We ran r²SCAN+rVV10 on a film of Co(0001) [P6_3/mmc] on ZnGeO3(0001) [R-3] (remark: this method failed a lab check: work of separation) and found that its work per unit area to separate the interface into two free surfaces is 1.17 J m-2. When the Ba0.7Zr0.3O1.3–Si interface is calculated with dielectric-dependent PBE0 (remark: a learned potential made the glass; this method failed its lab check), the calculated insulator band gap is 4.885 eV. When Ta(110) on Sr-ended SrHfO3(010) (orthorhombic perovskite structure) is calculated with r²SCAN+rVV10, the interface spacing is 2.46 Å. When a film of Mo2C(101) [Pbcn] on ZrO2(101) [P4_2/nmc] is calculated with r²SCAN+rVV10, the shortest interatomic distance across the interface is 2.09 Å and the interface dipole potential step ΔV is -0.24 eV. When crystalline Hf3WN4 on top of HfO2, interfacial oxygen 2 nm⁻² is calculated with DFT-r2SCAN (remark: a learned potential made the glass), the work function of the separated electrode is 4.837 eV and the rigid work of separation is 4.566 J m-2. We ran r²SCAN+rVV10 on the Co(0001)/BaO(110) interface (remark: this method failed a lab check: a work of adhesion's change between two substrates) and found that its reversible work per unit area to separate the interface into two free surfaces is 1.24 J m-2, its work of adhesion (capped at twice the metal surface energy) is 1.24 J m-2 and its Young's contact angle is 121 degrees. We ran r²SCAN+rVV10 with dielectric-dependent hybrid r²SCAN band edges on AgAlS2(101) [I-42d] on AgGaS2(101) [I-42d] (remark: not checked against measurements) and found that its valence band offset (AgAlS2 relative to AgGaS2) is -0.41 eV and its conduction band offset (AgAlS2 relative to AgGaS2) is 0.75 eV. When Pm-3m NdCd(110) on P-4m2 InGaSb2(100) [zincblende (110)] is calculated with r²SCAN+rVV10, the shortest interatomic distance across the interface is 2.91 Å and the interface dipole potential step ΔV is -0.69 eV.